Calculated properties

[DD-PBE0] interstitial hydrogen in amorphous indium gallium zinc oxide (In:Ga:Zn = 5:1:6) (remark: a learned potential made the glass; leaves out levels buried in the valence band): inter-site standard deviation of the occupied Kohn-Sham eigenvalue of H, charge -1 = 0.14 eV
[HSE06 hybrid DFT] H interstitial in amorphous Ga-Zn-O (Ga:Zn = 2:1) (remark: a learned potential made the glass; probably too shallow; leaves out levels buried in the valence band): inter-site standard deviation of the occupied Kohn-Sham eigenvalue of H, charge -1 = 0.29 eV